Simulation summary

Calculations on ScGa<sub>3</sub>Al<sub>2</sub>P<sub>6</sub> (C222) with r2SCAN yield a direction-averaged hole mass m<sub>h</sub> (harmonic mean) of 0.530 mₑ and a mixing enthalpy with respect to C222 Ga<sub>2</sub>AlP<sub>3</sub> and C222 Sc<sub>2</sub>AlP<sub>3</sub> of 34.17 meV/atom.

Calculations on SnLaBiPbO<sub>6</sub> (R3) with r2SCAN yield a direction-averaged hole mass m<sub>h</sub> (harmonic mean) of 2.812 mₑ.

Calculations on CdSnAt<sub>4</sub> (P2<sub>1</sub>/m) with rVV10 yield a direction-averaged hole mass m<sub>h</sub> (harmonic mean) of 0.669 mₑ, a Hill shear modulus of 7.43 GPa, a Hill-averaged Young's modulus of 19.70 GPa, a maximum zone-centre vibrational frequency of the computational cell of 130.1 cm-1, a mixing enthalpy with respect to R-3m CdAt<sub>2</sub> and R-3m SnAt<sub>2</sub> of 7.613 meV/atom and a ν<sub>H</sub> of 0.325.

With PBEsol, we obtain for NaMg2InSe4 (I-42m) a direction-averaged hole mass m<sub>h</sub> (harmonic mean) of 0.696 mₑ, a Hill shear modulus of 10.58 GPa, a Hill-averaged Young's modulus of 29.09 GPa, a C<sub>11</sub> of 52.49 GPa and a C<sub>12</sub> of 33.75 GPa.

With r2SCAN+D3(BJ)-ATM, we obtain for Ba<sub>4</sub>N<sub>2</sub>HBr (R-3m) a direction-averaged hole mass m<sub>h</sub> (harmonic mean) of 1.410 mₑ.

With r2SCAN, we obtain for Ga3AlBAs5 (Imm2) a direction-averaged hole mass m<sub>h</sub> (harmonic mean) of 0.168 mₑ.

Calculations on CaPb<sub>3</sub>O<sub>2</sub>Po<sub>2</sub> (Imma) with r2SCAN (remark: doubtful) yield a direction-averaged hole mass m<sub>h</sub> (harmonic mean) of 0.267 mₑ.

With LDA, we obtain for a 2D sheet of KSnFI<sub>2</sub> (P2<sub>1</sub>/m) (2-layer slab) a direction-averaged hole mass m<sub>h</sub> (harmonic mean) of 0.790 mₑ.

With r2SCAN, we obtain for InGa2AlSe6 (C2/c) a direction-averaged hole mass m<sub>h</sub> (harmonic mean) of 0.286 mₑ.

With mBEEF, we obtain for cadmium orthostannate (Cd<sub>2</sub>SnO<sub>4</sub>) (C2/m) a direction-averaged hole mass m<sub>h</sub> (harmonic mean) of 1.435 mₑ.

With LDA, we obtain for CsRbNbVN<sub>4</sub> (F-43m) (remark: doubtful) a direction-averaged hole mass m<sub>h</sub> (harmonic mean) of 0.361 mₑ.

With r2SCAN+rVV10, we obtain for orthorhombic silicon diphosphide (Pnma) a direction-averaged hole mass m<sub>h</sub> (harmonic mean) of 0.752 mₑ.